Pt8Ge3Si5 (space group Pm) by PBE → density of electronic states g(E) within roughly 0.4 eV on either side of the Fermi level 0.286 states/eV per atom
Zr2Ni2GeSi3 (space group Pm) by SevenNet-l3i5 (machine-learned potential) (remark: doubtful: it relaxed to a cell whose proportions differ from the given one's by over 8%) → atomic volume 15.8 A^3/atom
Rb4SeS4 (space group P-43m), under +1.5% shear between [110] and [001] by LDA → theoretical minimum direct energy gap 1.395 eV
Sc2TaNbO8 (space group P2) by LDA (remark: doubtful) → harmonic mean of the directional hole effective masses 2.708 m_0
CdMnTe2 (space group R3m) by PBE (remark: not the ground state) → elastic stiffness constant C44 10.91 GPa, largest single-site spin moment (m_max) 4.318 μ_B, Voigt-Reuss-Hill Poisson ratio ν_VRH 0.348, vL (polycrystal) 3.230 km/s, S-wave velocity of the polycrystalline material 1.559 km/s, Debye temperature from elastic constants 161.0 K
Si2CGe (space group Pm), uniaxially strained by +0.8% along [001] by PET-OMat-S (machine-learned potential) → atomic volume 15.7 A^3/atom
PdNi3Ag2Sn2 (space group Pm), biaxially strained by -0.75% in the (010) plane by PBE → maximum distance from Pd to its first-shell neighbors 3.122 Å, ε⊥ (normal to the (010) plane) 0.814 %
cotunnite-type SnCl2 (space group Pnma), biaxially strained by +3% in the (100) plane by vdW-DF → strain energy 4.807 meV atom⁻¹, mean in-plane stress (negative in compression) 0.824 GPa
Pb3CdSeTe3 (space group Pmmm), uniaxially strained by -3.6% along [010] by PET-OMat-S (machine-learned potential) → atomic volume 31.6 A^3/atom
NbOS (space group Cmmm) by PBEsol → density of electronic states g(E) within roughly 0.2 eV on either side of the Fermi level 0.509 states/eV per atom
CuGaAsBr (space group I212121), +1.12% shear strain between [100] and [010] by LDA → theoretical VBM–CBM gap 0.00 eV
HfSiO4 (space group P-3m1) by r²SCAN → CBM effective mass 0.80 m_0
Y2Sc2InN5 (space group R3m), (0001) plane strained biaxially by +1.5%, remaining dimensions unchanged by PBEsol → avg. NN distance rNN 2.336 Å, min. N–1NN distance 2.275 Å, maximum distance from N to its first-shell neighbors 2.424 Å
CeZn5 (space group P6/mmm) by LDA → largest single-site spin moment (m_max) 0.531 μ_B
AuAgCd2 (space group Fm-3m) by PBE → lowest Γ-point phonon frequency excluding acoustic modes (imaginary reported as negative) 74.36 cm^-1
A15 Ti3Ir (space group Pm-3n), uniaxially strained by -2.4% along [111] by PW91 → density of electronic states g(E) within roughly 0.2 eV on either side of the Fermi level 1.316 states/eV per atom
Ti3MoCo2 (space group Fmm2) by SevenNet-0 (machine-learned potential) → atomic volume 14.5 A^3/atom
NbCu (space group P-6m2) by PBEsol → ΔEf 0.23 eV/atom
ZrTi3O8 (space group P-4m2), biaxially strained by +1.2% in the (001) plane by GFN1-xTB (tight binding) → atomic volume 11.0 A^3/atom
Sc3Co2Ge2Si (space group Cmcm) by PBE → largest single-site spin moment (m_max) 0.000 μ_B
Cr4CAsP (space group P-62m) by PBE → theoretical E_CBM − E_VBM over the mesh k-points only (may exceed the true Eg, taken as 0 if below 0.1 eV) 0.00 eV
TiSi (space group Cmmm), biaxially strained by -0.8% in the (010) plane by AM05 → atomic volume 13.9 A^3/atom
ScHf3 (space group P6_3/mmc), uniaxially strained by +1.6% along [0001] by PBE → mean strain normal to the load axis -0.386 %
Sn2Si5Ge (space group P3m1) by PBE → density of electronic states g(E) within roughly 0.2 eV on either side of the Fermi level 0.062 states/eV per atom